Crystal, System, Theory, Remark, Result
α-cristobalite SiO₂(101) slab with single (Q3) silanols at a coverage of 4.9 nm⁻², "Si atom (in C4H11O2Si; bonded to H and 2 O, and to O of the surface) of the adsorbed product of the step O-Si(OEt)3* → O-SiH(OEt)2* + MeCH=O (earlier: Si(OEt)4 binds at O-H and loses OEt as EtOH), adsorption density 0.61 nm⁻²", HSE06 ΔSCF on r2SCAN+rVV10 geometries, not checked against measurements; the product may have lower forms, core-level Si 2p3/2 binding-energy shift (relative to Si bonded to 4 O in gaseous Si(OEt)4) 0.73 eV
ferroelectric orthorhombic hafnium oxide, "Mg-Ta pair (Mg_{Hf}–Ta_{Hf}), charge 0, spin 1/2, about C1 symmetry, nucleus: O with 3 Hf at 2.05 to 2.15 Å, 2.76 Å from the atom with the most spin", DD-PBE0 on HSE06 geometries, this charge is never the stable one; the electron may be partly the host's own, ¹⁷O isotropic hyperfine coupling constant -5.11 MHz; anisotropic ¹⁷O hyperfine coupling constant b (A∥ = a + 2b) -4.52 MHz; ¹⁷O quadrupole coupling constant 2.31 MHz; ∫(ρ↑ − ρ↓) dV over the atom's Voronoi cell 0.024 electrons
adsorbate-free Mo(110), "band of the Mo-O stretch of O bonded to C and three Mo (the higher in wavenumber of 2 such; one mode per cell) at the reacting site before the step OMe* + H* → MeOH (earlier: MeOH dissociates at a bond to H), 1.1 nm² surface cell", GGA-PBEsol, such values missed their lab check in r2SCAN+rVV10, ν̃_harm 392 cm^-1
bare anatase TiO2(101), "reaction Zr(NMe2)4 → Zr(NMe2)3* + NMe2* (dissociative adsorption), 1.16 nm² cell", r2SCAN+rVV10, charges from the smooth valence density, "Bader net charge of the atoms supplied by the gas, with the products adsorbed 0.48 e"